{"compound": "In2Bi", "space_group": "P6_3/mmc", "system": "(11-20)-oriented surface", "method": "r²SCAN", "remark": "on (11−20), next to In", "barrier to splitting gaseous CO2 in r2SCAN [eV]": 1.4, "barrier to splitting adsorbed CO2 in r2SCAN [eV]": 1.48, "transition-state energy for splitting CO2 in r2SCAN [eV]": 1.40}
{"compound": "MgCu3", "space_group": "Pm-3m", "system": "(111)-oriented surface", "method": "r²SCAN", "remark": "on (111), C next to Cu, O to Cu and Mg", "barrier to splitting gaseous CO2 in r2SCAN [eV]": 0.11, "barrier to splitting adsorbed CO2 in r2SCAN [eV]": 0.94, "transition-state energy for splitting CO2 in r2SCAN [eV]": 0.11, "energy of CO2's fragments side by side in r2SCAN [eV]": -0.31}
{"compound": "Ni3InN", "space_group": "Pm-3m", "system": "(100)-oriented surface", "method": "r²SCAN", "remark": "on the NiIn side of (100), nearest to In and Ni", "barrier to splitting gaseous CO2 in r2SCAN [eV]": 0.46}